[ωB97M-V/SMD//B3LYP-D4] second intermediate in the aqueous cleavage of the Si-O bond of Si(OSiH3)F2-OSiH3 (a cluster model of SiO2) by HF with H3O⁺, 3 further explicit waters, etchant at 1 mol/L, its parts already together, associative path; at this point: adduct: Si-O Wiberg bond order (bond to the leaving group) = 0.44, intrinsic atomic orbital charge on the central Si = 2.02 e, intrinsic atomic orbital charge on the leaving O = -0.85 e
[ωB97M-V/SMD//B3LYP-D4] the second intermediate in the aqueous cleavage of the Si-O bond of Si(OH)3-OSiH3 (a cluster model of SiO2) by H3PO4 with H3O⁺, 3 further explicit waters, etchant at 1 mol/L, its parts already together, associative path; at this point: adduct: Si-O Wiberg bond order (bond to the leaving group) = 0.44, intrinsic atomic orbital charge on the central Si = 1.90 e, intrinsic atomic orbital charge on the leaving O = -0.85 e
[ωB97M-V/SMD//B3LYP-D4] third transition state for cleavage of the Si–O bond in the SiO2 cluster model Si(OH)F2-OSiH3 by HF2⁻ in aqueous solution, 4 further explicit waters, etchant at 1 mol/L, associative path; at this point: H transfer: Si-O Wiberg bond order (bond to the leaving group) = 0.42, intrinsic atomic orbital charge on the central Si = 1.96 e, intrinsic atomic orbital charge on the leaving O = -0.91 e
[ωB97M-V/SMD//B3LYP-D4] second transition state in the aqueous cleavage of the Si-O bond of Si(CH2NH2)(OH)2-OSiH3 (a cluster model of a low-k film or a silane's monolayer) by HF, 3 further explicit waters, etchant at 1 mol/L, associative path; at this point: Si-O breaks: Si-O Wiberg bond order (bond to the leaving group) = 0.20, intrinsic atomic orbital charge on the central Si = 1.85 e, intrinsic atomic orbital charge on the leaving O = -1.06 e
[ωB97M-V/SMD//B3LYP-D4] the fifth transition state in the aqueous cleavage of the Si-O bond of Si(OH)3-OB(OH)3⁻ (a cluster model of borosilicate glass) by HF with H3O⁺, 3 further explicit waters, etchant at 1 mol/L, its parts already together, associative path; at this point: Si-O breaks: Si-O Wiberg bond order (bond to the leaving group) = 0.23, intrinsic atomic orbital charge on the central Si = 1.95 e, intrinsic atomic orbital charge on the leaving O = -0.74 e
[ωB97M-V/SMD//B3LYP-D4] intermediate in the aqueous cleavage of the Si-O bond of Si(OH)3-OB(OH)2 (a cluster model of borosilicate glass) by HF with H3O⁺, 3 further explicit waters, etchant at 1 mol/L, its parts already together, associative path; at this point: adduct: Si-O Wiberg bond order (bond to the leaving group) = 0.66, intrinsic atomic orbital charge on the central Si = 1.94 e, intrinsic atomic orbital charge on the leaving O = -0.85 e, Si-F Wiberg bond order (new bond) = 0.50
[ωB97M-V/SMD//B3LYP-D4] the first intermediate in the aqueous cleavage of the Si-O bond of Si(OH)2-O in the ring Si(OH)2O(SiH2O)3 (a cluster model of SiO2) by water, 3 further explicit waters, in pure water, associative path; at this point: adduct: Si-O Wiberg bond order (bond to the leaving group) = 0.68, intrinsic atomic orbital charge on the central Si = 1.89 e, intrinsic atomic orbital charge on the leaving O = -1.01 e
[ωB97M-V/SMD//B3LYP-D4] first transition state in the aqueous cleavage of the Si-O bond of Si(OCH3)2(CH2CH2CH3)-OCH3 by acid hydrolysis with H3O⁺, 3 further explicit waters, etchant at 1 mol/L, associative path; at this point: Si-O forms: Si-O Wiberg bond order (bond to the leaving group) = 0.47, intrinsic atomic orbital charge on the central Si = 1.76 e, intrinsic atomic orbital charge on the leaving O = -0.56 e, Si-O Wiberg bond order (forming bond) = 0.19